Calculated properties

HSE06 hybrid DFT run on Ir2CuZn (P4mm) finished: elastic Debye temperature = 352.2 K
PET-OMAD-S (machine-learned potential) run on PdHfGe (Pnma, no. 62) finished: elastic Debye temperature = 327.6 K